DFT results

Q: What does rev-vdW-DF2 give for HCOO on Ir(211) (1.09 nm² of surface per periodic cell)?
A: The mean formation energy per adsorbate (0.9 per nm², against H2O(g), CH4(g) and H2(g)) is 0.42 eV, the mean formation energy per adsorbate (2.7 per nm², against H2O(g), CH4(g) and H2(g)) is 0.43 eV, the mean formation energy per adsorbate (3.7 per nm², against H2O(g), CH4(g) and H2(g)) is 0.61 eV, the mean formation energy per adsorbate (4.6 per nm², against H2O(g), CH4(g) and H2(g)) is 0.71 eV, the mean formation energy per adsorbate (5.5 per nm², against H2O(g), CH4(g) and H2(g)) is 0.77 eV and the mean formation energy per adsorbate (7.3 per nm², against H2O(g), CH4(g) and H2(g)) is 1.16 eV.

Task: estimate the RPBE//rev-vdW-DF2 result for CN adsorbed on Al/Ni-terminated NiAl(110) (0.94 nm² of surface per periodic cell) (remark: not checked against measurements).
Answer: mean formation energy per adsorbate (1.1 per nm², against CH4(g), NH3(g) and H2(g)) 2.97 eV, mean formation energy per adsorbate (3.2 per nm², against CH4(g), NH3(g) and H2(g)) 2.99 eV, mean formation energy per adsorbate (4.3 per nm², against CH4(g), NH3(g) and H2(g)) 2.98 eV, mean formation energy per adsorbate (6.4 per nm², against CH4(g), NH3(g) and H2(g)) 2.99 eV, mean formation energy per adsorbate (8.5 per nm², against CH4(g), NH3(g) and H2(g)) 3.17 eV and mean formation energy per adsorbate (9.6 per nm², against CH4(g), NH3(g) and H2(g)) 3.28 eV

Task: estimate the r2SCAN+rVV10//rev-vdW-DF2 result for (CH₃)₃CN adlayer on the Si-terminated TaSi₂ (10-12) facet (2.04 nm² of surface per periodic cell) (remark: not checked against measurements; the surface itself rearranges; a forced packing, past saturation).
Answer: mean formation energy per adsorbate (4.4 per nm², against CH4(g), NH3(g) and H2(g)) 3.02 eV

Task: estimate the RPBE//rev-vdW-DF2 result for a layer of N adatoms on C54-TiSi₂(131) with Si/Ti termination (lattice constants a < b < c) (1.11 nm² of surface per periodic cell) (remark: not checked against measurements; lies above a mixture of thinner and denser layers in rev-vdW-DF2).
Answer: mean formation energy per adsorbate (5.4 per nm², against N2(g)) -0.81 eV

Q: What does rev-vdW-DF2 give for an adlayer of atomic C on Mo(111) (1.2 nm² cell)?
A: The mean formation energy per adsorbate (0.8 per nm², against CH4(g) and H2(g)) is 1.15 eV.

Q: What does rev-vdW-DF2 give for an adlayer of atomic Si on Ni/Si-terminated NiSi(010) (axes b < a < c) (1.16 nm² cell) (remark: not checked against measurements)?
A: The mean formation energy per adsorbate (0.9 per nm², against SiH4(g) and H2(g)) is -0.50 eV, the mean formation energy per adsorbate (3.5 per nm², against SiH4(g) and H2(g)) is -0.49 eV, the mean formation energy per adsorbate (6.9 per nm², against SiH4(g) and H2(g)) is -0.50 eV and the mean formation energy per adsorbate (13.9 per nm², against SiH4(g) and H2(g)) is -0.36 eV.

Q: What does r2SCAN+rVV10//rev-vdW-DF2 give for an adlayer of N(CH3)2 on Si-terminated Mo5Si3(110) (1.01 nm² cell) (remark: not checked against measurements; a forced packing, past saturation)?
A: The mean formation energy per adsorbate (7.0 per nm², against CH4(g), NH3(g) and H2(g)) is 2.21 eV.

Q: What does rev-vdW-DF2 give for an adsorbed acac layer on Al/Co-terminated CoAl(110) (0.91 nm² cell, acac: acetylacetonate) (remark: not checked against measurements; a forced packing, past saturation)?
A: The mean formation energy per adsorbate (4.4 per nm², against CH4(g), H2O(g) and H2(g)) is 4.62 eV.